Computed values

rhombohedral Ir8ScY3 (space group R3m, no. 160) by r2SCAN → interband ε2 at 3 eV 13, interband ε2 at 5 eV 7.3
Ba3Au4Zn2In2 (space group P-3m1) by r2SCAN → interband ε2 at 0.5 eV 82, interband ε2 at 0.75 eV 33, interband ε2 at 1 eV 25, interband ε2 at 1.25 eV 19, interband ε2 at 1.5 eV 16, interband ε2 at 2 eV 12
tetragonal Bi4AuAg3Ba2 (space group P-4m2, no. 115) by r2SCAN+rVV10 → interband ε2 at 0.5 eV 34, interband ε2 at 0.75 eV 27, interband ε2 at 1 eV 16, interband ε2 at 1.25 eV 14, interband ε2 at 1.5 eV 10, interband ε2 at 2 eV 16
tetragonal AlPt6Cr (space group P4/mmm, no. 123) by r2SCAN → interband ε2 at 0.5 eV 63, interband ε2 at 0.75 eV 50, interband ε2 at 1 eV 40, interband ε2 at 1.25 eV 36, interband ε2 at 1.5 eV 30, interband ε2 at 2 eV 29
cubic InCuNiTi (space group F-43m, no. 216) by r2SCAN → interband ε2 at 0.5 eV 18, interband ε2 at 0.75 eV 37, interband ε2 at 1 eV 44, interband ε2 at 1.25 eV 30, interband ε2 at 1.5 eV 18, interband ε2 at 2 eV 13
filled skutterudite Fe4SrP12 by r2SCAN → interband ε2 at 0.5 eV 28, interband ε2 at 0.75 eV 14, interband ε2 at 1 eV 5.4, interband ε2 at 1.25 eV 3.3, interband ε2 at 1.5 eV 5.2, interband ε2 at 2 eV 4.7
Hf (space group Fm-3m) by r2SCAN → interband ε2 at 0.5 eV 8.8, interband ε2 at 0.75 eV 17, interband ε2 at 1 eV 25, interband ε2 at 1.25 eV 33, interband ε2 at 1.5 eV 23, interband ε2 at 2 eV 13
tetragonal Au2NiSc (space group I-4m2, no. 119) by r2SCAN → interband ε2 at 0.5 eV 6.7, interband ε2 at 0.75 eV 8.0, interband ε2 at 1 eV 11, interband ε2 at 1.25 eV 22, interband ε2 at 1.5 eV 27, interband ε2 at 2 eV 27
monoclinic CoLa3Ge (space group P2_1/m, no. 11) by r2SCAN → interband ε2 at 0.5 eV 48, interband ε2 at 0.75 eV 28, interband ε2 at 1 eV 30, interband ε2 at 1.25 eV 26, interband ε2 at 1.5 eV 22, interband ε2 at 2 eV 21
orthorhombic Mn2ScCP (space group Cmcm, no. 63) by r2SCAN → interband ε2 at 3 eV 12, interband ε2 at 5 eV 9.4
hexagonal CuBaP (space group P6_3/mmc, no. 194) by r2SCAN → interband ε2 at 0.5 eV 0.30, interband ε2 at 0.75 eV 0.01, interband ε2 at 1 eV 0.04, interband ε2 at 1.25 eV 0.43, interband ε2 at 1.5 eV 5.8, interband ε2 at 2 eV 16
rhombohedral Au3Pt2 (space group R-3m, no. 166) by r2SCAN → interband ε2 at 3 eV 9.3, interband ε2 at 5 eV 5.1
Ba3Au2Zn2 (space group Immm) by r2SCAN → interband ε2 at 0.5 eV 67, interband ε2 at 0.75 eV 35, interband ε2 at 1 eV 29, interband ε2 at 1.25 eV 28, interband ε2 at 1.5 eV 23, interband ε2 at 2 eV 11
tetragonal Bi4Pd3Sr2 (space group I4/mmm, no. 139) by r2SCAN+rVV10 → interband ε2 at 3 eV 9.9, interband ε2 at 5 eV 6.9
BaSrCuGe (space group R3m) by r2SCAN+rVV10 → interband ε2 at 3 eV 5.2, interband ε2 at 5 eV 3.4
tetragonal Ag5MgSc4 (space group P4/mmm, no. 123) by r2SCAN → interband ε2 at 0.5 eV 56, interband ε2 at 0.75 eV 25, interband ε2 at 1 eV 14, interband ε2 at 1.25 eV 11, interband ε2 at 1.5 eV 10, interband ε2 at 2 eV 8.3